* Hf$_{2}$Zr$_{2}$TiN$_{5}$ [R$\bar{3}$m], Ta$_{Zr}$, 16.7% Ta: GGA-PBEsol average DOS within approximately ±0.4 eV of the Fermi level 0.350 states/eV per atom
* keatite (silica) [P4$_{3}$2$_{1}$2], (001) slab, 9.1 Å film: PW91 ionization potential (IP) 7.67 eV [expt.: SiO2 (amorphous): ionisation energy = 9.4 eV]
* C14 Laves phase KAu2 [P63/mmc], (10-10) surface, 15.0 Å film: GGA-PBE avg. NN distance r$_{NN}$ 3.039 Å, slab thickness d between the centres of the outermost atoms 14.20 Å, minimum nearest-neighbour distance 2.802 Å
* NiSbSe4 [P2/m]: GGA-PBEsol lattice constant a 5.132 Å, unit cell dimension b 3.725 Å, c-axis length 6.517 Å
* nickel monosilicide(010) surface [Pmmn], 4.9 Å film: GGA-PBEsol surface formation energy 1.96 J m⁻²
* Ta$_{2}$NbCN$_{2}$(010) surface [Amm2], 18.5 Å film: GGA-PBE average DOS within approximately ±0.2 eV of the Fermi level 0.382 states/eV per atom
* Al$_{3}$GaO$_{6}$ [Cm], Va$_{O}^{×}$ (site 2 of 6), 30-atom cell, from the pure elements: r2SCAN meta-GGA (remark: doubtful: it includes the strain energy of another functional's geometry) ΔE$_{f}$ 6.44 eV
* Sn2GeSi [P3m1], As substituting for Si (next to 4 Sn), 1 in 8: GGA-PBEsol average DOS within approximately ±0.4 eV of the Fermi level 0.210 states/eV per atom
* gamma-lithium aluminate(001) surface, 7.8 Å film: DFT-LDA E$_{vac}$ − E$_{CBM}$ 2.86 eV
* TaNbCP [P$\bar{6}$m2]: GGA-PBE lattice constant a 4.040 Å, c-axis length 4.676 Å, density 7.962 g/cc, avg. NN distance r$_{NN}$ 2.332 Å, minimum nearest-neighbour distance 2.332 Å
* Cu3TeS3Cl [R3m], Se substituting for Cl, 1 in 4: GGA-PBEsol substitution energy 1.44 eV
* 3R-tungsten disulfide [R3m], P$_{S}$ (site 1 of 2), 1 in 24: DFT-LDA (remark: doubtful: it includes the strain energy of another functional's geometry) substitution energy 2.01 eV
* wurtzite gallium arsenide(11$\bar{2}$0) surface, 8.1 Å film: PET-OMAD-S (machine-learned potential) surface formation energy 0.58 J m⁻² [expt.: GaAs (F-43m): surface energy = 0.87 J/m² ((110) face, fracture energy, fracture experiments)]
* GaSc2N3 [P-3m1], (10-10) surface, 10.9 Å film: HSEsol calculated lowest direct bandgap 2.181 eV
* BaNCSCl [P21/m], (010) surface, 7.0 Å film: LAK (remark: doubtful: it includes the strain energy of another functional's geometry) surface formation energy 0.40 J m⁻²
* YGa$_{2}$ [P6/mmm], Va$_{Ga}^{×}$, 24-atom cell, Y-rich: DFT-LDA (remark: doubtful: it includes the strain energy of another functional's geometry) ΔE$_{f}$ 0.91 eV